Q: What does LDA on r²SCAN+rVV10 geometries give for a slab model of the antipolar orthorhombic Pbca HfO$_2$ (100) surface (free-standing, 6 cation layers) (reference cell for hkl: 10.0 × 5.2 × 5.0 Å, adsorbate loading per face: 4 H$_2$O per 26 Å²) (remark: not checked against measurements)?
A: The excess energy over the bulk monoclinic (P21/c) polymorph and free H$_2$O molecules at 0 K is -466.9 meV per cation and the energy of the parent bulk crystal relative to the bulk monoclinic (P21/c) phase is 28.9 meV per cation.

Task: estimate the HSE06 on r²SCAN+rVV10 geometries result for a free-standing (001) film of 4 cation layers cut from monoclinic (P21/c) ZrO2 (with 2 H2O taken up on each face per 27 Å² cell) (remark: not checked against measurements).
Answer: excess energy over the bulk monoclinic (P21/c) polymorph and free H$_2$O molecules at 0 K 8.6 meV per cation

Q: What does LDA on r²SCAN+rVV10 geometries give for a freestanding Hf$_{0.5}$Zr$_{0.5}$O$_2$ membrane with (101) faces and 5 cation layers, derived from the tetragonal P42/nmc polymorph (indexed with a = 3.6 Å, b = 3.6 Å, c = 5.2 Å, alternating Hf/Zr layers, coverage of 3 H$_2$O per 45 Å² surface cell on each side) (remark: not checked against measurements; it may have no barrier to the lower form; only metastable)?
A: The excess energy over the bulk monoclinic (P21/c) polymorph and free H$_2$O molecules at 0 K is 28.8 meV per cation.